Within PBEsol, a Li dopant on a Ga site (5-fold site) in Ga<sub>3</sub>ZnLa (I4mm, no. 107) (1 in 15) is found to have a ΔE<sub>sub</sub> of 0.51 eV.

Within PET-OMAD-S (machine-learned potential), S substituting for Sb in zinc-blende InSb (F-43m) (1 in 16) is found to have a ΔE<sub>sub</sub> of -0.62 eV.

Within PBEsol, an In dopant on a Ge site (site 2 of 2) in SnGe<sub>2</sub>SiSe<sub>8</sub> (P2, no. 3) (1 in 8) is found to have a ΔE<sub>sub</sub> of 0.42 eV.

Within SevenNet-l3i5 (machine-learned potential), Te substituting for Se (next to 2 Mo and 1 Sn) in a sheet of SnMoSe4 (1 in 24) is found to have a ΔE<sub>sub</sub> of 0.28 eV.

A Pb dopant on a Sb site in Sc<sub>4</sub>SbS<sub>3</sub> (P6<sub>3</sub>/mmc, no. 194) (1 in 6) was studied in PBEsol, where its ΔE<sub>sub</sub> equals 1.07 eV.

A Ge dopant on a Sn site in silver zinc tin sulfide (Ag<sub>2</sub>ZnSnS<sub>4</sub>) (I-4, no. 82) (1 in 4) was studied in HSE06 (remark: doubtful: it includes the strain energy of another functional's geometry), where its ΔE<sub>sub</sub> equals 0.10 eV.

Within LDA, a Sc substitutional in body-centered cubic molybdenum (1 in 32) (remark: doubtful: it includes the strain energy of another functional's geometry) is found to have a ΔE<sub>sub</sub> of -0.36 eV.

An Al dopant on a Si site in Zn<sub>2</sub>Rh<sub>4</sub>HfSi (P4/mmm, no. 123) (1 in 4) was studied in r2SCAN+SOC (remark: doubtful: it includes the strain energy of another functional's geometry), where its ΔE<sub>sub</sub> equals -0.70 eV.

Within vdW-DF-cx, a Sb dopant on a Ti site in FeB-type titanium monosilicide (1 in 16) (remark: doubtful: it includes the strain energy of another functional's geometry) is found to have a ΔE<sub>sub</sub> of 4.79 eV.

Within HSE06, a P dopant on a Se site in HgCd<sub>2</sub>SeTe<sub>2</sub> (Cmc2<sub>1</sub>, no. 36) (1 in 6) (remark: doubtful: it includes the strain energy of another functional's geometry) is found to have a ΔE<sub>sub</sub> of 2.07 eV.

Within TPSS, a Sn dopant on a Ge site (site 1 of 2) in strontium digermanide (SrGe<sub>2</sub>) (R-3m, no. 166) (1 in 16) (remark: doubtful: it includes the strain energy of another functional's geometry) is found to have a ΔE<sub>sub</sub> of 0.00 eV.

Within HSE06, a B dopant on a Zn site in ZnRb<sub>2</sub>Po<sub>2</sub> (Ibam, no. 72) (1 in 6) (remark: doubtful: it includes the strain energy of another functional's geometry) is found to have a ΔE<sub>sub</sub> of 4.05 eV.

Within r2SCAN+D3(BJ)-ATM, a N dopant on a C site (next to 4 Si) in WHfSi<sub>2</sub>C<sub>4</sub> (P3m1, no. 156) (1 in 16) is found to have a ΔE<sub>sub</sub> of -1.25 eV.

Within HSE06, P substituting for Te in AgCd2AlTe4 (I-42m) (1 in 16) (remark: doubtful: it includes the strain energy of another functional's geometry) is found to have a ΔE<sub>sub</sub> of 1.88 eV.

A Ga dopant on a Cd site in cadmium fluoride (CdF<sub>2</sub>) (P4<sub>2</sub>/mnm, no. 136) (1 in 8) was studied in PBEsol, where its ΔE<sub>sub</sub> equals -0.42 eV.

A Pd dopant on a Ru site in L12 Ru<sub>3</sub>Nb (Pm-3m, no. 221) (1 in 24) was studied in r2SCAN, where its ΔE<sub>sub</sub> equals -0.38 eV.

Within PBEsol, a Sb dopant on a S site (site 1 of 3) in enargite-type copper thiophosphate (1 in 16) is found to have a ΔE<sub>sub</sub> of 2.10 eV.

A Ge dopant on an As site in scheelite-type lanthanum arsenate (1 in 4) was studied in PET-OMat-S (machine-learned potential), where its ΔE<sub>sub</sub> equals 0.85 eV.

Within r2SCAN+SOC, Zn substituting for Mg in MgHf2Zr (P4mm) (1 in 9) (remark: doubtful: it includes the strain energy of another functional's geometry) is found to have a ΔE<sub>sub</sub> of -0.25 eV.

Sb substituting for Bi in CaBiS2Cl (C2/m) (1 in 6) was studied in WC (remark: doubtful: it includes the strain energy of another functional's geometry), where its ΔE<sub>sub</sub> equals 0.30 eV.

Within PET-OMat-S (machine-learned potential), a Cl dopant on a Te site (site 2 of 6) in Zn<sub>2</sub>CdBe<sub>3</sub>Te<sub>6</sub> (P3m1, no. 156) (1 in 24) is found to have a ΔE<sub>sub</sub> of -0.05 eV.

A La dopant on a Sr site in Cu<sub>4</sub>Sr<sub>2</sub>GeAs<sub>3</sub> (C222, no. 21) (1 in 6) was studied in HSE06 (remark: doubtful: it includes the strain energy of another functional's geometry), where its ΔE<sub>sub</sub> equals -1.21 eV.

B substituting for N (next to 2 Ti and 4 Zr) in HfZr4TiN6 (Pm) (1 in 12) was studied in r2SCAN+D3(BJ), where its ΔE<sub>sub</sub> equals 2.33 eV.

Within r2SCAN+rVV10, an Al dopant on a Zn site in Zn<sub>3</sub>BeS<sub>4</sub> (P-43m, no. 215) (1 in 12) is found to have a ΔE<sub>sub</sub> of 1.64 eV.

A Ba dopant on a K site (9-fold site) in K<sub>2</sub>HZnSbS<sub>4</sub> (P-1, no. 2) (1 in 8) was studied in r2SCAN (remark: doubtful: a missing or small moment may come from starting with too little spin, or none), where its ΔE<sub>sub</sub> equals -0.69 eV.

A Se dopant on a P site in wurtzite-derived Zn<sub>2</sub>PN<sub>3</sub> (1 in 6) was studied in r2SCAN, where its ΔE<sub>sub</sub> equals 6.19 eV.

Within MS-B86bl, P substituting for S (site 1 of 3) in MoSTe (P3m1) (1 in 12) (remark: doubtful: it includes the strain energy of another functional's geometry) is found to have a ΔE<sub>sub</sub> of 1.23 eV.

Within HSE06+D3(BJ), a Sn dopant on a Se site in 2H-tantalum diselenide (P6<sub>3</sub>/mmc, no. 194) (1 in 16) is found to have a ΔE<sub>sub</sub> of 1.83 eV.

A vanadium dopant on an In site (6-fold site) in In<sub>3</sub>Pd<sub>2</sub> (P-3m1, no. 164) (1 in 18) was studied in SevenNet-0 (machine-learned potential), where its ΔE<sub>sub</sub> equals 1.38 eV.

A Sb dopant on a Fe site in L12-ordered PtFe<sub>3</sub> (1 in 24) was studied in PBEsol, where its ΔE<sub>sub</sub> equals -0.06 eV.

Within SCAN+rVV10, a Sn dopant on a Ge site in A15 Cr<sub>3</sub>Ge (1 in 8) (remark: doubtful: it includes the strain energy of another functional's geometry) is found to have a ΔE<sub>sub</sub> of 1.88 eV.

O substituting for N in HfTiN2 (R-3m) (1 in 14) was studied in r2SCAN, where its ΔE<sub>sub</sub> equals -1.41 eV.